First-principles data

Cu2SiS2Se (Imm2), (010) surface, 22.0 Å film by hybrid DFT (HSE06) => theoretical band gap 1.40 eV
MoTe4V (Cm, monoclinic), free-standing 2D crystal, 2 layers by HISS+SOC => theoretical band gap 0.00 eV
Te5Ti (Cmcm, orthorhombic), free-standing 2D crystal, 1 layer by rVV10 => theoretical band gap 0.00 eV
(110)-oriented AlAuTa2 surface (P4/mmm, tetragonal), 8.1 Å film by DFT (PBEsol) => theoretical band gap 0.00 eV